formula & system & theory & remark & result \\
\hline
clean (111) facet of Cu & reaction Hf(NMe2)4 → C8H23HfN4* + H* (by C-H scission; Hf(NMe2)4 = tetrakis(dimethylamido)hafnium) at a full inhibitor layer of butanoic acid (bound by nPrCOOH → C4H7O2* + ½ H2; 6.1 per nm²), 1.48 nm² supercell, gas pressure 10 Pa & transition-state theory on r2SCAN+rVV10 & not checked against measurements; a surface atom is drawn up, over an unknown barrier; from a constrained structure, not a true saddle; the final products' energy is unknown; with estimated vibrations & log10 of the net rate per site in s⁻¹ at 150 °C, for this reaction in the absence of competing ones -46.7; log10 of the net rate per site in s⁻¹ at 250 °C, for this reaction in the absence of competing ones -38.8; log10 of the net rate per site in s⁻¹ at 350 °C, for this reaction in the absence of competing ones -33.4 \\
clean C54-TiSi$_{2}$(001) & reaction MoO2Cl2 → MoOCl2* + O* at a full inhibitor layer of ethanol (bound by EtOH → C2H5O* + H*; 5.1 per nm²), 1.57 nm² supercell, gas pressure 10 Pa & transition-state theory on rev-vdW-DF2//r2SCAN+rVV10 & not checked against measurements; from a constrained structure, not a true saddle; the inhibitors move aside, over an unknown barrier; the product can fall back, so it assumes a further step that takes 1 s; the slab has a lower form; the top may be a constrained point on the way into the layer; with estimated vibrations & log10 of the net rate per site in s⁻¹ at 250 °C, for this reaction in the absence of competing ones -2.0 \\
Si(100)-(2×1), with one H on each dimer atom, carrying the product of Ru(PhEt)(Et-chd) → Ru(PhEt)* + Et-chd & reaction RuH(PhEt)* + H2 → RuH(H2)* + PhEt, in-plane cell area 1.18 nm² & r2SCAN+rVV10 & the precursor's own reaction is doubtful & bond distance of the new Ru-H bond in the final state 1.72 angstrom \\
OH-terminated hexagonal La$_{2}$O$_{3}$(0001) at a coverage of 10.0 OH nm⁻² & reaction [C6H5N]H* + Hf(NMe2)4 → [C6H5N]Hf(NMe2)3* + HNMe2 (Hf(NMe2)4 = tetrakis(dimethylamido)hafnium) at a full inhibitor layer of aniline (bound by aniline + OH* → C6H6N* + H2O; 3.3 per nm²), 1.20 nm² supercell, gas pressure 10 Pa & transition-state theory on optB88-vdW//r2SCAN+rVV10 & not checked against measurements; a higher saddle may lie on the way; an unconfirmed saddle; other bonds change too; the slab has a lower form; the surface has many forms, and lower ones may exist; the true top may be higher; with estimated vibrations & log10 of the net rate per site in s⁻¹ at 150 °C, for this reaction in the absence of competing ones -15.5; log10 of the net rate per site in s⁻¹ at 250 °C, for this reaction in the absence of competing ones -13.9; log10 of the net rate per site in s⁻¹ at 350 °C, for this reaction in the absence of competing ones -12.7 \\